Computed values

crystal; symmetry; theory; mean electron effective mass [electron masses]
rhombohedral YCuSc4S8; R3m, rhombohedral; DFT-r2SCAN; 0.74
DyHCl2; P63/mmc; r2SCAN+rVV10; 1.30
NaTcF5; C2/c; DFT-r2SCAN; 1.70
triclinic Sr2MnN3; P-1, triclinic; DFT-r2SCAN; 2.20
orthorhombic NbMoO4; Cmmm, orthorhombic; r2SCAN+U; 0.80
triclinic BaCr2AsO10; P-1, triclinic; DFT-r2SCAN; 14.00
rhombohedral Rb2KPu3O12; R-3m, rhombohedral; DFT-r2SCAN; 2.30
monoclinic LaBi3Fe4O12; Pm, monoclinic; r2SCAN+U; 6.10
RbVF3; Pm-3m; r2SCAN+U; 0.49
monoclinic guanine (C5H5N5O); P2_1/c, monoclinic; r2SCAN+rVV10; 2.40
CuAuAl2Te4; I-4; r2SCAN+rVV10; 0.13
tetragonal MnIn3Cl5; I4/mcm, tetragonal; r2SCAN+U+rVV10; 0.74
BaCuCr2O8; P-1; DFT-r2SCAN; 11.00
monoclinic C21H14F2OS; P2_1, monoclinic; r2SCAN+rVV10; 3.00
PmCuOS; P4/nmm; DFT-r2SCAN; 0.40
tetragonal europium orthovanadate (EuVO4); I4_1/amd, tetragonal; DFT-r2SCAN; 19.00